{"compound": "V(110) on KCl(110) (rock salt structure)", "method": "r2SCAN+rVV10", "interlayer distance at the interface [Å]": 1.97}
{"compound": "NiAs on diamond(111)", "method": "r2SCAN", "specific interface energy γi [J m⁻²]": 2.60}
{"compound": "Hf3Si2 on AlGaSb2 (001)", "method": "r2SCAN with HSE06 band edges", "remark": "this method failed a lab check: a barrier's change between two contacts on one III–V crystal; this method failed a lab check: a barrier's change between two nitrides or other such compounds on Si or Ge", "φBn [eV]": 0.77, "φBp [eV]": 0.07}
{"compound": "cubic CaSe (100) on a 4H-CdBr2 (0001) [4H polytype] substrate", "method": "r2SCAN+rVV10", "ideal work of separation (W_sep) [J m⁻²]": 0.23, "shortest interatomic distance across the interface [Å]": 3.45, "potential step due to the interface dipole [eV]": 0.11}
{"compound": "Se in place of N at the interface of Pt(001) on GaN(0001)", "system": "1.42×10¹⁴ per cm²", "method": "r2SCAN", "remark": "a lone dopant may differ; an idealized interface; this method failed its lab check on Si and Ge", "electron barrier change due to interface doping, ΦBn(doped) − ΦBn(clean) [eV]": -0.22}
{"compound": "monoclinic Ni3Sn4 (001) deposited on cubic CdTe (110)", "method": "r2SCAN+rVV10 with HSE06 band edges", "remark": "this method failed a lab check: a barrier's change between two metals on one substrate", "φBn [eV]": 0.39, "φBp [eV]": 0.90}
{"compound": "TiS on Si(111)", "method": "r2SCAN", "specific interface energy γi [J m⁻²]": 0.92}
{"compound": "NaCl-type ErAs (100) on a SiC (110) (F-43m) substrate", "method": "r2SCAN+rVV10", "remark": "this method failed a lab check: work of separation", "ideal work of separation (W_sep) [J m⁻²]": 1.30}
{"compound": "CuAl on GaAs (100)", "method": "r2SCAN with HSE06 band edges", "remark": "this method failed its lab check", "φBn [eV]": 0.43, "φBp [eV]": 0.79}
{"compound": "Ta2Co on ZnO (000-1)", "method": "r2SCAN", "specific interface energy γi [J m⁻²]": -1.83}
{"compound": "crystalline AlRu on amorphous ZrO2 with 7 O/nm² between them", "method": "r2SCAN", "remark": "a learned potential made the glass; this method failed its lab check", "metal gate effective work function [eV]": 4.276}
{"compound": "In0.625Al0.375As0.875P0.125/InAlP (In fraction 0.875) interface, strained to InP (001)", "method": "HSE06 with spin–orbit coupling", "conduction band offset (second layer relative to the first layer) [eV]": 0.071, "valence band offset (first layer relative to the second layer) [eV]": 0.242, "theoretical band gap Eg of the first layer [eV]": 1.259, "theoretical band gap Eg of the second layer [eV]": 1.573}
{"compound": "Hg0.1875Cd0.8125Se0.0625Te0.9375/HgCdTe (Hg fraction 0.5625) interface, strained to CdTe (110)", "method": "HSE06 with spin–orbit coupling", "conduction band offset (second layer relative to the first layer) [eV]": -0.317, "valence band offset (first layer relative to the second layer) [eV]": -0.205, "theoretical band gap Eg of the first layer [eV]": 0.838, "theoretical band gap Eg of the second layer [eV]": 0.316}
{"compound": "Pt3Sn (111) on SnO2 (110)", "method": "r2SCAN+rVV10", "remark": "this method failed a lab check: a work of adhesion's change between two substrates", "separation work [J m⁻²]": 1.39, "work of adhesion (capped at twice the metal surface energy) [J m⁻²]": 1.39, "equilibrium contact angle [degrees]": 101}
{"compound": "Ta (110) on LaAlO3 (11−20)", "method": "r2SCAN+rVV10", "interlayer distance at the interface [Å]": 1.58}
{"compound": "K on Ga2AsSb (110)", "method": "r2SCAN", "specific interface energy γi [J m⁻²]": -0.48}
{"compound": "rhombohedral AlF3 (0001) with a cubic SiC2N4 (111) overlayer", "method": "r2SCAN+rVV10 with HSE06 band edges", "valence band offset (film relative to the substrate) [eV]": 5.91, "conduction band offset (film relative to the substrate) [eV]": 0.72}
{"compound": "rhombohedral LaCuO2 (01-12) on a tetragonal LaOF (100) substrate", "method": "r2SCAN+rVV10", "ideal work of separation (W_sep) [J m⁻²]": 0.74, "shortest interatomic distance across the interface [Å]": 2.43, "potential step due to the interface dipole [eV]": 0.56}
{"compound": "BaZrO3/SrSnO3 on BaSnO3(001)", "method": "a dielectric-dependent hybrid with spin–orbit coupling", "valence band offset (first layer relative to the second layer) [eV]": 0.217, "theoretical band gap Eg of the first layer [eV]": 5.264, "theoretical band gap Eg of the second layer [eV]": 3.928}
{"compound": "I41/amd Sn(101) on Cmcm TiSi2(021)", "method": "r2SCAN+rVV10", "ideal work of separation (W_sep) [J m⁻²]": 1.48, "shortest interatomic distance across the interface [Å]": 2.61, "work function of the film minus that of the substrate [eV]": -0.58}
{"compound": "Zr in place of Ti at the interface of C49-TiSi2(010) on Si(001)", "system": "1.69×10¹⁴ per cm²", "method": "HSE06", "remark": "an idealized interface; the same calculation in r2SCAN failed its lab check", "n-type Schottky barrier ΦBn [eV]": 0.54, "hole barrier height [eV]": 0.61}
{"compound": "β-TeO3 (10-11) with a SiO2 (101) (I-42d) overlayer", "method": "r2SCAN+rVV10 with HSE06 band edges", "valence band offset (film relative to the substrate) [eV]": -0.63, "conduction band offset (film relative to the substrate) [eV]": 4.05}
{"compound": "FeB-type ZrGe (001) deposited on orthorhombic YF3 (101)", "method": "r2SCAN+rVV10 with HSE06 band edges", "remark": "this method failed a lab check: a barrier's change between two metals on one substrate", "φBn [eV]": 2.80, "φBp [eV]": 7.51}
{"compound": "Te in place of Ge at the interface of NiGe(010) on Ge(001)", "system": "1.55×10¹⁴ per cm²", "method": "HSE06", "remark": "a lone dopant may differ; an idealized interface; the same calculation in r2SCAN failed its lab check", "relative energy when substituting for Ge in the bulk-like region of Ge (main interface site = 0) [eV]": 1.36, "ΔE (substituting for Ge in Ge atomic layer 3, relative to the main interface site) [eV]": 0.48, "energy for Ge-site substitution in the second atomic layer of Ge with respect to the main interfacial site [eV]": 0.00, "total energy with the impurity replacing Ge in the first atomic layer of Ge minus that with it at the main interface site [eV]": 0.06, "energy for Ge-site substitution in the NiGe interior with respect to the main interfacial site [eV]": 0.49}